Simulation summary

When the etch step (*Si)2(*SiCl)SiCl + ClF(g) → (*Si)2SiClF + *SiCl2 (ClF breaking the Si-Si dimer bond) on chlorine-passivated Si(100)-2×1 surface with one chlorine atom on each dimer atom (simulation box with 1.18 nm² in-plane area) is calculated with HSE06-D3(BJ)//r2SCAN+rVV10 with a ωB97M-V cluster correction (remark: not checked against measurements), the binding energy of the reactant to the surface (negative if bound) is -0.11 eV.
When the etch step (*O)2SiF2 + HF(g) → (*O)SiF3 + *OH (HF breaking the Si-O back bond; once the site has reacted with 1 HF) on a-SiO$_{2}$ with 4.1 F atoms/nm² (fourfold-coordinated Si, initially 1.56/1.57 Å from its F neighbors and 1.60/1.60 Å from its O neighbors, 1.60 Å bond dissociates, 1.45 nm² simulation cell) is calculated with HSE06-D3(BJ)//r2SCAN+rVV10 (remark: not checked against measurements; one patch of a glass that a learned potential made; one site of one small amorphous model; the surface is metastable, as it has a lower form), the binding energy of the reactant to the surface (negative if bound) is -0.31 eV, the E$_{rxn}$ (product minus isolated reactants) is -0.33 eV and the ΔE$_{r}$ for the best of the sites examined (separated reactants to product) is -0.60 eV.
When the reaction GeCl2(g) + Cl* → GeCl3* (insertion in a surface bond) at a surface Ge atom on Cl-covered Ge(111) (1.25 nm² cell) is calculated with HSE06-D3(BJ)//r2SCAN+rVV10 with a ωB97M-V cluster correction (remark: not checked against measurements), the binding energy before reaction (negative if bound) is -0.38 eV and the energy change on going from the separated reactants to the product is -0.14 eV.